Calculated properties

RuAg (P4/mmm) (on the lattice of RuIr) was studied in DFT-r2SCAN, where its average DOS within approximately ±0.2 eV of the Fermi level equals 1.421 states/eV per atom and its avg. Fermi velocity v_F equals 3.433 10⁵ m/s.
Co8MnPrGe2 (I41/amd, No. 141) was studied in DFT-PBE, where its ΔH_f equals -0.15 eV atom⁻¹.